La2Sc4InGa5 (space group I4/mmm); LDA (remark: doubtful: it includes the strain energy of another functional's geometry); mixing energy relative to LaSc2In3 and LaSc2Ga3 in the P4/mmm structure: 12.37 meV atom⁻¹
LaSc2In2Ga (space group I4/mmm); LDA (remark: doubtful: it includes the strain energy of another functional's geometry); mixing energy relative to LaSc2In3 and LaSc2Ga3 in the P4/mmm structure: 22.28 meV atom⁻¹